Simulation summary

Q: What does DFT-LDA give for CdHgZn2Sn4Sb8 (C2) (remark: doubtful: it includes the strain energy of another functional's geometry)?
A: The formation energy referenced to the Ama2 phases of HgZnSn2Sb4 and CdZnSn2Sb4 is 0.201 meV per atom.